[PBEsol] gallium aluminum arsenide (GaAl5As6) (Pm): cell length a = 6.951 Å, b-axis lattice constant = 4.019 Å, unit-cell parameter c = 9.832 Å, crystallographic density Dx = 3.955 g/cm³, average nearest-neighbor distance ⟨dNN⟩ = 2.458 Å, interaxial angle β in the conventional cell = 90.05 deg
[PBE] Ge2STe (Pm): cell length a = 4.351 Å, b-axis lattice constant = 4.007 Å, unit-cell parameter c = 5.993 Å, crystallographic density Dx = 4.875 g/cm³, average nearest-neighbor distance ⟨dNN⟩ = 2.564 Å, interaxial angle β in the conventional cell = 96.13 deg
[PBEsol] niobium titanium vanadium silicide (NbTiV2Si4) (Pmmm), +1% biaxial strain in the (010) plane: cell length a = 3.446 Å, b-axis lattice constant = 4.251 Å, unit-cell parameter c = 7.535 Å, crystallographic density Dx = 5.340 g/cm³, average nearest-neighbor distance ⟨dNN⟩ = 2.518 Å, d_min(Nb–first shell) = 2.632 Å
[r2SCAN] Ti-Cu-Al compound Ti2CuAl3 (Cm), -0.75% biaxial strain in the (010) plane: cell length a = 8.972 Å, b-axis lattice constant = 3.855 Å, unit-cell parameter c = 5.555 Å, crystallographic density Dx = 4.439 g/cm³, average nearest-neighbor distance ⟨dNN⟩ = 2.682 Å, d_min(Ti–first shell) = 2.688 Å